ZnInGaO4 (space group R3m), Sn on In's site, ordered model, charge +1, no free-carrier scattering, 1e20 defects/cm³ by HSE06 (partly with r2SCAN force constants) + T-matrix and Boltzmann transport (remark: the same calculation in r2SCAN missed its lab check on dopants that give free carriers; the defect's scattering is probably a little low; the real, disordered material conducts heat much less well) -> mean phonon-defect scattering rate (0.5 THz) 0.0030 ns⁻¹, mean phonon-defect scattering rate (1 THz) 0.041 ns⁻¹, mean phonon-defect scattering rate (1.5 THz) 0.18 ns⁻¹, mean phonon-defect scattering rate (2 THz) 0.50 ns⁻¹